Simulation summary

Task: estimate the HSE06 result for Mn3Ga2O8 [C2/m].
Answer: theoretical lowest direct bandgap 3.07 eV

Q: What does r²SCAN give for a (0001)-oriented surface of Y3ZnIn2 [P-3m1]?
A: The surface energy is 1.12 J m-2.

Task: estimate the r²SCAN+rVV10 result for rock-salt AlSb.
Answer: net magnetization 0.00 Bohr magnetons per atom

Q: What does PBEsol give for Ti6Ga2C [P4/mmm]?
A: The elastic shear modulus is 81 GPa and the Young's modulus of elasticity is 205 GPa.